Calculations on CaO6TiY2 (#146) with MACE-MPA-0 (machine-learned potential) yield a compression modulus of 123 GPa.
Calculations on AuI2In (#12) with DFT (r2SCAN) yield a volume of 40 Å^3/atom.